Calculated properties

Task: estimate the harmonic transition-state theory on r2SCAN+rVV10//rev-vdW-DF2 result for the reaction CH3C(O)2CHC(CH3)O* → CH3C(CH)O* + CH3C(O)O* on Rh(111) (remark: the same calculation in rev-vdW-DF2 missed its lab check on barriers; the slab's lower magnetic state isn't used).
Answer: log10 of the rate constant of the forward reaction in s⁻¹ at 200 °C 10.6, log10 of the rate constant of the forward reaction in s⁻¹ at 300 °C 11.1, log10 of the rate constant of the forward reaction in s⁻¹ at 400 °C 11.4 and log10 of the reverse rate constant in s⁻¹ at 300 °C, per site at unit coverages -3.7

Task: estimate the harmonic transition-state theory on r2SCAN+rVV10//rev-vdW-DF2 result for the elementary step CH<sub>3</sub>NCH<sub>2</sub>* + * → CH<sub>3</sub>N* + CH<sub>2</sub>* on Al-terminated Al<sub>3</sub>Ta(110) (remark: the same calculation in rev-vdW-DF2 missed its lab check on barriers).
Answer: log10 of the rate constant of the forward reaction in s⁻¹ at 200 °C 3.4, log10 of the rate constant of the forward reaction in s⁻¹ at 300 °C 5.3, log10 of the rate constant of the forward reaction in s⁻¹ at 400 °C 6.6, log10 of the reverse rate constant in s⁻¹ at 300 °C, per site at unit coverages -2.0 and log10 of the reaction probability per gas-surface collision at 300 °C 0.0

Task: estimate the harmonic transition-state theory on RPBE//rev-vdW-DF2 result for CH<sub>3</sub>CH* dissociation to CH<sub>2</sub>CH* + H* at the (10-11) surface of ruthenium.
Answer: log10 of the rate constant of the forward reaction in s⁻¹ at 200 °C 7.8, log10 of the rate constant of the forward reaction in s⁻¹ at 300 °C 8.6, log10 of the rate constant of the forward reaction in s⁻¹ at 400 °C 9.2 and log10 of the reverse rate constant in s⁻¹ at 300 °C, per site at unit coverages 7.8

Q: What does harmonic transition-state theory on optB88-vdW//rev-vdW-DF2 give for the reaction Rh(C2H4)2(Cp)* → Rh(cyclo[CCHCHCHCH])(C2H4)2* + H* on Si-terminated MnP-type RhSi(011) (axes b < a < c) (remark: the same calculation in rev-vdW-DF2 missed its lab check on barriers)?
A: The log10 of the rate constant of the forward reaction in s⁻¹ at 200 °C is 6.9, the log10 of the rate constant of the forward reaction in s⁻¹ at 300 °C is 7.9, the log10 of the rate constant of the forward reaction in s⁻¹ at 400 °C is 8.7, the log10 of the reverse rate constant in s⁻¹ at 300 °C, per site at unit coverages is -1.1 and the log10 of the reaction probability per gas-surface collision at 300 °C is -1.3.

Task: estimate the harmonic transition-state theory on RPBE//rev-vdW-DF2 result for SiF<sub>2</sub>CH<sub>3</sub>* dissociation to SiFCH<sub>3</sub>* + F* at the (111) surface of iridium.
Answer: log10 of the rate constant of the forward reaction in s⁻¹ at 200 °C -3.5, log10 of the rate constant of the forward reaction in s⁻¹ at 300 °C -0.7, log10 of the rate constant of the forward reaction in s⁻¹ at 400 °C 1.3 and log10 of the reverse rate constant in s⁻¹ at 300 °C, per site at unit coverages 8.8

Q: What does harmonic transition-state theory on rev-vdW-DF2 give for the reaction SiH2OC(CH3)(CHC(CH3)(O))* → acac* + SiH2* on Ru/Si-terminated CsCl-type RuSi(110) (acac: acetylacetonate) (remark: this method missed its lab check on barriers)?
A: The log10 of the rate constant of the forward reaction in s⁻¹ at 200 °C is 3.2, the log10 of the rate constant of the forward reaction in s⁻¹ at 300 °C is 5.1, the log10 of the rate constant of the forward reaction in s⁻¹ at 400 °C is 6.4 and the log10 of the reverse rate constant in s⁻¹ at 300 °C, per site at unit coverages is 9.5.

Q: What does harmonic transition-state theory on optB88-vdW//rev-vdW-DF2 give for MoCl<sub>4</sub>* → MoCl<sub>3</sub>* + Cl* on Mo(110) precovered with 7.1 NH/nm² (surface cell area 1.12 nm²) (remark: the same calculation in rev-vdW-DF2 missed its lab check on clean surfaces' barriers; the layer rearranges into a higher form than its reference, and a lower one may exist; it may split as it lands; the layer has a lower arrangement that the search missed; the barrier may be far too high, as the path may not begin at the reactant's lowest pose; the search may have missed a lower arrangement of the layer; may be too fast, as any rise to the separated fragments isn't counted)?
A: The log10 of the rate constant of the forward reaction in s⁻¹ at 200 °C is 7.8, the log10 of the rate constant of the forward reaction in s⁻¹ at 300 °C is 8.6 and the log10 of the rate constant of the forward reaction in s⁻¹ at 400 °C is 9.3.

Q: What does harmonic transition-state theory on optB88-vdW//rev-vdW-DF2 give for the surface reaction Hf(NH)I<sub>4</sub>_ads → Hf(NH)I<sub>3</sub>_ads + I_ads on HfN(100), Hf/N termination (remark: the same calculation in rev-vdW-DF2 missed its lab check on barriers; the program warned about an electronic state)?
A: The log10 of the rate constant of the forward reaction in s⁻¹ at 200 °C is 9.4, the log10 of the rate constant of the forward reaction in s⁻¹ at 300 °C is 9.9, the log10 of the rate constant of the forward reaction in s⁻¹ at 400 °C is 10.3 and the log10 of the reverse rate constant in s⁻¹ at 300 °C, per site at unit coverages is 1.6.